Simulation summary

HSE06 predicts that orthorhombic NaSr$_2$ScSe$_4$ [Cmmm] has a calculated minimum direct band gap of 2.59 eV.
r2SCAN predicts that SrCu2O3 [Cmmm] has a ρ of 5.51 g cm⁻³.
r2SCAN+rVV10 predicts that Tm2TeO6 [R-3] (no spin) has a cell volume per atom of 15.7 Å³/atom.
r2SCAN gives Ba3WO6 [P21/c] a rigidity modulus of 31.9 GPa and a Young's modulus E of 87 GPa.
r2SCAN gives Hf2VAl3 [P63/mmc] (no spin) a ρ of 7.88 g cm⁻³, a crystal binding energy relative to isolated atoms of 5.09 eV/atom and a DOS(E$_F$) of 0.95 per eV per atom.
HSE06 predicts that monoclinic RbBi [P2$_1$/c] has a calculated band gap of 0.83 eV.
r2SCAN+U gives Ca2CoTeO6 [P21/c] a calculated band gap of 2.81 eV.
PBEsol gives rhombohedral TiBe$_2$Zn [R$\bar{3}$m] a site magnetic moment (max.) of 0.57 Bohr magnetons, a magnetic polarization J of 0.15 T, an absolute spin polarisation at the Fermi level of 29 % and an energy change from FM to the most stable non-FM ordering of 5 meV per magnetic atom.